Computed values

1. Zn3HgCdTe5 [R3m, #160]: r2SCAN+D4 hole effective mass (harmonic mean over directions) 0.205 m_e
2. GaNi4Ir2Si [P-4m2, #115], Sn substituting for Si (Sn_{Si}), substituted fraction x = 1/4: GGA-PBEsol mean density of states in a window of roughly ±0.4 eV centred on EF 1.068 states/eV per atom, spin polarization near EF -17.45 %, total magnetic moment per cell 5.412 μB, largest local spin magnetic moment μ_spin 0.455 μB
3. Ga4Mn3 [R-3m, #166], neutral antisite Ga on the Mn sublattice (Ga_{Mn}) (11-fold site), 28 atoms per supercell: GGA-PBEsol average nearest-neighbor outward relaxation at the defect site 0.065 Å, maximum host-atom displacement Δr_max 0.161 Å
4. Heusler Co2MnSb [Fm-3m, #225]: GGA-PBEsol net spin moment 1.5 μB/atom
5. Fe5Si [P-3m1], Al substituting for Si, 1 in 6: PET-OMat-S (machine-learned potential) substitution energy 0.4 eV
6. LiPoO2Br [P2_1/m, #11], (010) surface plane, 6.1 Å thick: HSEsol (remark: doubtful: it includes the strain energy of another functional's geometry) surface formation energy 0.5 J/m²
7. NiHf4Si [P4/mcc, #124], Cu substituting for Ni (Cu_{Ni}), substituted fraction x = 1/4: r²SCAN mean density of states in a window of roughly ±0.4 eV centred on EF 0.898 states/eV per atom
8. In2Ga2AlN5 [I-4m2]: r²SCAN a-axis length 3.287 Å, unit cell dimension c 23.53 Å
9. Ca2NaKBr6 [R3, #146]: PBEsol+D3 electron band mass 0.36 m_e
10. PbCdBaSrTe4 [P-1, #2]: HSEsol (remark: doubtful: it includes the strain energy of another functional's geometry) energy relative to the composition-weighted average of SrBa2PbTe4 and SrCd2PbTe4 in their P2/m forms 55.06 meV atom⁻¹
11. Cu9Pd2Pt [P4/mmm, #123], neutral Pt vacancy defect (Vac_{Pt}), 48 atoms per supercell: LDA mean density of states in a window of roughly ±0.4 eV centred on EF 0.369 states/eV per atom
12. Mg2In5Bi [Pbam], (100) surface, 6.8 Å film: HSE (remark: doubtful: it includes the strain energy of another functional's geometry) surface formation energy 0.3 J/m²
13. Sn8Ge3Si5 [Pm, #6]: N12 mean density of states in a window of roughly ±0.4 eV centred on EF 0.114 states/eV per atom
14. WNb3HfC5 [R3m, #160], neutral antisite Hf on the Nb sublattice (Hf_{Nb}) (site 1 of 3), 40 atoms per supercell: optB88-vdW mean density of states in a window of roughly ±0.4 eV centred on EF 0.326 states/eV per atom
15. Ti2Ga [Cmcm], (001) surface, 9.1 Å film: GGA-PBEsol mean density of states in a window of roughly ±0.2 eV centred on EF 1.416 states/eV per atom
16. fluorite-type Ga2Au: WC calculated band gap Eg 0.0 eV; vs observed: band gap = 0 eV (CaF2 type, a metal, no gap)